DFT results

| formula | case | functional | result |
|---|---|---|---|
| the second transition state in the aqueous cleavage of the Ge-N bond of Ge(OH)3-NHGeH3 (a cluster model of germanium oxynitride) by HF2⁻ | 3 further explicit waters, etchant at 1 mol/L, associative path; at this point: Ge-F forms | B3LYP-D4/C-PCM | length of the Ge–N bond to the leaving group 2.024 Å; magnitude of the imaginary frequency ν‡ 112 cm⁻¹; forming Ge–F bond distance 2.482 Å; angle between the incoming and leaving groups at the reaction center 84 degrees |
| gaseous Ge(NMe2) | name: (dimethylamido)germanium | ωB97X-D3(BJ) | Ge–N distance 1.814 Å |
| gaseous Ge(hmds)⁺ | singlet, cation of: (bis(trimethylsilyl)amido)germanium | ωB97X-D3(BJ) | Ge–N distance 1.742 Å |
| intermediate in the aqueous cleavage of the Ge-N bond of Ge(OH)3-NH2 (a cluster model of the oxidised surface of a nitride of Ge) by H3PO4 | 3 further explicit waters, etchant at 1 mol/L, associative path; at this point: adduct | B3LYP-D4/C-PCM | length of the Ge–N bond to the leaving group 2.048 Å |